DFT results

N_O near the a-Al2O3/a-InGaZn4O7 interface, distance to interface 1 = 0.0 Å, in a-Al2O3, nearest neighbors 2 × Al, 2 × Zn / hybrid DFT (HSE06) (remark: one site in one model; a metastable level; includes a wider rearrangement of the stack; this method missed its lab check) / (+2/-1) charge transition level above the a-InGaZn4O7 VBM: 1.61 eV